[r²SCAN+rVV10] Ir(111), with a quarter layer of O in fcc hollows (2×2), B atom (bonded to O and 3 Ir of the surface) of reacted BH3 (split into B (on Ir and O), 2 × H (on Ir) and OH (with O from the slab, with no bond to the surface)), coverage 0.98 per nm² (remark: other products may be lower): B(adsorbate)-O(surface) bond distance = 1.35 Å, smallest r(B–Ir) to a substrate atom = 2.10 Å, longest adsorbate–surface B–Ir bond = 2.17 Å, z − z(top heavy atom of the adsorbate-free surface) = 0.3 Å
[r²SCAN-D4//ωB97X-D3(BJ)] gas-phase reaction Pt(acac)2 + AlH3 → PtH(acac) + AlH2(acac), acac: acetylacetonate (remark: not checked against measurements; a far lower saddle may exist): Δ‡H at 298 K (singlet PES, referenced to separated reactants) = -27.6 kJ mol⁻¹